Simulation summary

Calculations on an H interstitial near the HfO2/GaAs(110) interface (1.9 Å into the GaAs from interface 2, the lower (110) face of GaAs against HfO2, bonded to 1 As + 1 Ga at charge +1, bonded to 1 Ga at charge -1) with DFT-r2SCAN (remark: one site in one model; shallow levels aren't counted; includes a wider rearrangement of the stack; its depth differs with its charge) yield an equilibrium charge state with EF = E_VBM of GaAs of 1 e and a stable charge state for the Fermi level at the GaAs conduction band minimum of -1 e.

Calculations on a near-interface H interstitial at coherently strained In0.5Ga0.5P on GaAs(001) (z = 4.2 Å into GaAs from interface 1, at charge +1 1 As and 1 Ga neighbours, at charge -1 1 Ga neighbours) with TASK (remark: one site in one model; shallow levels aren't counted) yield an equilibrium charge state with EF = E_VBM of GaAs of 1 e and a stable charge state for the Fermi level at the GaAs conduction band minimum of -1 e.